Calculations on a Mg-on-Al substitution complexed with a B-on-Al substitution in AlN with r²SCAN yield a transition level ε(+1/0) measured from the VBM of -0.15 eV and a transition level ε(0/−1) measured from the VBM of 0.87 eV.
Calculations on a Br-on-Se substitution in orthorhombic Ge4Se9 (space group Pca21) (site 4a: 0.15 0.34 0.48) with r2SCAN+rVV10 with HSE06 band edges yield a luminescence band width at 300 K for capture of a hole by the defect with charge 0 of 0.45 eV.
Calculations on a cubic Ca2Ir2O7(110) slab (space group Fd-3m) (outermost layer CaIrO3, subsurface 2 O) with r²SCAN yield a work function of 5.14 eV.
Calculations on a tetragonal O4PtV(100) slab (space group I41md) (outermost layer O, subsurface PtVO2, from the bulk band edges) with r²SCAN yield a VBM depth below vacuum of 6.22 eV.
Calculations on a Te self-interstitial in monoclinic MgO4Te (space group P2/c) with r2SCAN with HSE06 band edges yield a no. of unpaired electrons for defect charge +4 of 0.00, a no. of unpaired electrons for defect charge +3 of 1 and a no. of unpaired electrons for defect charge +2 of 0.00.
With r2SCAN with HSE06 band edges, we obtain for interstitial Zr in Lu4Zr3O12 (space group P1) (in the growth that favours it most) a formation energy for EF in the middle of the band gap of 0.31 eV.
Calculations on Pt as a dilute alloying solute in monoclinic MoTe2 (space group P21/m) with r2SCAN+rVV10 (remark: it replaces Mo) yield an E_sol at the solubility limit of 0.97 eV and a ΔV on adding the solute of 5.1 Å³ per solute atom.
With r²SCAN, we obtain for a L21 GeRu2Ti(111) slab (outermost layer Ru, subsurface Ti) a work function of 4.21 eV.
With r²SCAN, we obtain for a triclinic AgFO(11-1) slab (space group P-1) (outermost layer AgFO, subsurface AgFO) a magnetization integrated within the sphere around each topmost O atom of 0.51 μB.
With r²SCAN, we obtain for the (001) surface of YCo2Ge2 (space group I4/mmm) (ending in half a plane of Y over Ge) a Δz of surface Y (positive away from the slab center) of -0.44 angstrom.
Calculations on orthorhombic InO5V2 (space group Cmcm) with r²SCAN yield a net magnetic moment μ of 0.38 μ_B/atom.
Calculations on a vacancy of Ga next to a vacancy of N in wurtzite GaN (space group P63mc) with r²SCAN (remark: a lower state of v_Ga–v_N(+2) may be missing) yield an E_bind (V(Ga)^{+1} + V(N)^{+1} ⇌ (V(Ga)-V(N))^{+2}, isolated defects minus complex) of 2.13 eV.